Computed values

At the r2SCAN level, a neutral Pt monovacancy (site 2 of 3) in Ga3Pt4HfCa2 [P-4m2] (30-atom supercell, referenced to the pure elements) shows a defect formation energy of 1.96 eV. According to rVV10, a neutral Mo monovacancy (next to 4 Se and 2 Te) in MoWSe2Te2 [Pmm2] (24-atom supercell, referenced to the pure elements) has a defect formation energy of 3.70 eV. According to r2SCAN-L, neutral Rh on the Ga site (site 1 of 3) in Ga3Rh4Hf [P4/mmm] (32-atom supercell, referenced to the pure elements) (remark: doubtful: it includes the strain energy of another functional's geometry) has a defect formation energy of 1.87 eV. At the PBEsol level, a neutral W-on-Ti antisite in TiW2Mo4Al [R-3m] (32-atom cell, from the pure elements) shows a defect formation energy of 0.26 eV. According to PBEsol, a neutral I monovacancy in MnTlAsI6 [P312] (27-atom supercell, referenced to the pure elements) has a defect formation energy of 1.82 eV. According to r2SCAN+D3(BJ)-ATM, a neutral Li interstitial in Ca6GeO8 [Fm-3m] (30-atom cell, from the pure elements) has a defect formation energy of -0.23 eV. According to r2SCAN, a neutral Te interstitial in Pd2Te3 [P-3m1] (30-atom cell, Te-rich) has a defect formation energy of 1.78 eV. At the r2SCAN level, a neutral C vacancy (next to 4 Hf and 2 Ti) in HfTi2C2N [I4mm] (30-atom cell, from the pure elements) shows a defect formation energy of 1.06 eV. According to r2SCAN, a neutral Sc monovacancy in HfSc2B6 [P6/mmm] (27-atom supercell, referenced to the pure elements) has a defect formation energy of 5.28 eV. According to r2SCAN+rVV10, a neutral H interstitial in Sn2Zn2NaK3 [Pm] (32-atom supercell, referenced to the pure elements) (remark: doubtful: it includes the strain energy of another functional's geometry) has a defect formation energy of 0.38 eV. At the r2SCAN level, neutral In on the Ni site (site 3 of 3) in InZn4Ni5 [P4/mmm] (40-atom supercell, referenced to the pure elements) shows a defect formation energy of 1.46 eV. At the SevenNet-l3i5 (machine-learned potential) level, a neutral Ga monovacancy (4-fold site) in Ga3ZnAg4La2 [P-4m2] (30-atom supercell, referenced to the pure elements) shows a defect formation energy of 1.17 eV. According to LAK, a neutral H interstitial in Pt9Ti2Sc [P4/mmm] (24-atom supercell, referenced to the pure elements) (remark: doubtful: it includes the strain energy of another functional's geometry) has a defect formation energy of 0.96 eV. According to r2SCAN+D3(BJ)-ATM, a neutral In monovacancy in AlInCu2O4 [Pmma] (32-atom supercell, referenced to the pure elements) (remark: doubtful: it includes the strain energy of another functional's geometry) has a defect formation energy of 5.93 eV. At the PBEsol level, a neutral Rh vacancy in a sheet of Nb2RhS6 (45-atom cell, from the pure elements) shows a defect formation energy of 3.05 eV. According to r2SCAN, a neutral Na vacancy in NaAgF4 [I4/mcm] (24-atom cell, from the pure elements) has a defect formation energy of 7.35 eV. At the r2SCAN+rVV10 level, a neutral Pt monovacancy (site 4 of 5) in Pt12Mn3Hf [P4/mmm] (32-atom supercell, referenced to the pure elements) (remark: doubtful: it includes the strain energy of another functional's geometry) shows a defect formation energy of 1.99 eV. At the PBEsol level, a neutral Na interstitial in Rb3NaRu2O8 [P-3m1] (28-atom cell, from the pure elements) shows a defect formation energy of -1.15 eV. At the PBEsol level, neutral Se on the S site (site 2 of 3) in Zn2SSe [P1] (36-atom supercell, referenced to the pure elements) shows a defect formation energy of 0.29 eV. At the PBEsol level, neutral Si on the Ge site (site 3 of 4) in Ge4Si [C2/m] (30-atom host supercell, Si-rich regime) shows a defect formation energy of 0.06 eV. According to MACE-MPA-0 (machine-learned potential), a neutral Ag monovacancy (site 2 of 2) in Ag3Pd12Rh [P4/mmm] (32-atom supercell, referenced to the pure elements) has a defect formation energy of 1.40 eV. According to MACE-MPA-0 (machine-learned potential), a neutral Sb monovacancy (site 4 of 4) in Al5In2Sb7 [I-4m2] (28-atom supercell, referenced to the pure elements) has a defect formation energy of 2.74 eV. At the PBEsol level, a neutral Pd monovacancy (site 2 of 5) in Pd12Sc3Mg [P4/mmm] (32-atom supercell, referenced to the pure elements) shows a defect formation energy of 1.69 eV. According to PBEsol, a neutral Pt vacancy (site 2 of 5) in Y3TaPt12 [P4/mmm] (32-atom cell, from the pure elements) has a defect formation energy of 2.25 eV. According to MACE-MPA-0 (machine-learned potential), a neutral Au monovacancy (site 1 of 3) in Au6La [C2/c] (28-atom host supercell, Au-rich regime) has a defect formation energy of 0.61 eV. At the PET-OMAD-S (machine-learned potential) level, neutral Al on the Ga site (site 4 of 4) in AlGa4As4Sb [R3m] (30-atom supercell, referenced to the pure elements) shows a defect formation energy of -0.23 eV. At the MACE-MPA-0 (machine-learned potential) level, a neutral Pt self-interstitial in PtHfSi [P21/m] (36-atom supercell, referenced to the pure elements) shows a defect formation energy of 3.41 eV. According to r2SCAN+D3(BJ)-ATM, neutral Pd on the Zr site (site 2 of 2) in PdZrAs [P63/mmc] (36-atom supercell, referenced to the pure elements) (remark: doubtful) has a defect formation energy of 2.41 eV. At the SevenNet-l3i5 (machine-learned potential) level, a neutral In self-interstitial in InIr4Se8 [I-4m2] (26-atom supercell, referenced to the pure elements) shows a defect formation energy of -0.40 eV. According to HSE06, neutral Ge on the Pd site in RhPdSrGe2 [P4/nmm] (30-atom supercell, referenced to the pure elements) (remark: doubtful: it includes the strain energy of another functional's geometry) has a defect formation energy of 1.00 eV. At the MACE-MPA-0+D3(BJ) (machine-learned potential) level, a neutral Mg monovacancy (3-fold site) in Zn3Mg2S4Te [Cm] (30-atom supercell, referenced to the pure elements) shows a defect formation energy of 3.94 eV. According to HSE06, neutral Sc on the Ag site (site 2 of 3) in Ag5IrSc6 [C2/m] (36-atom supercell, referenced to the pure elements) (remark: doubtful: it includes the strain energy of another functional's geometry) has a defect formation energy of 1.32 eV.